Calculated properties

formula	symmetry	system	method	remark	result
La₃AgAl₃Ge₂	P31m	neutral Ag-on-Al antisite defect, 27-atom cell, from the pure elements	LDA	doubtful: it includes the strain energy of another functional's geometry	formation energy E_f 0.10 eV
Ra2TeH2	I4/mmm	(101) surface, 4.2 Å film	HSEsol	doubtful: it includes the strain energy of another functional's geometry	surface energy σ 0.43 J m-2
LaCoPdP₂	P4/nmm	(110) surface, 4.1 Å film	TM	-	mean density of states in a window of roughly ±0.2 eV centred on E_F 0.509 states/eV per atom
rock-salt lithium fluoride	-	neutral vacant Li site, 32-atom cell	r2SCAN	-	mean radial displacement of the defect's first coordination shell (positive outward) 0.080 Å; maximum host-atom displacement Δr_max 0.080 Å
Ir₂Al₃	P-3m1	neutral Ir self-interstitial, 45-atom cell	r²SCAN+SOC	-	mean density of states in a window of roughly ±0.4 eV centred on E_F 0.419 states/eV per atom
ordered In₀.₅Ga₀.₅Se	P-6m2	Pb substituting for Ga (next to 1 In and 3 Se), 1 in 12	rVV10	doubtful	total spin moment m_s of the cell 0.333 μ_B; maximum spin magnetic moment on a single atom 0.035 μ_B
Li₂UBr₆	C2/m	(110) surface, 11.3 Å film	N12	-	EA 4.91 eV
Y₄ZnAl₃	P4/mmm	(110) surface, 12.4 Å film	LDA	-	E_vac − E_F 3.14 eV
ordered AlSb₀.₂₅P₀.₇₅	P-43m	-	PBEsol	-	calculated band gap E_g 0.43 eV
Ti₂RhPtCu₂Al₂	P-4m2	-	LDA	-	mean density of states in a window of roughly ±0.4 eV centred on E_F 0.574 states/eV per atom
MnB₂TiO₆	R-3	-	r2SCAN	-	cell parameter a 4.701 Å; cell parameter along the c axis 14.86 Å
TaNb₂N₃	Imm2	W substituting for Nb (site 2 of 2), 1 in 8	PBEsol	-	ΔE_sub 1.61 eV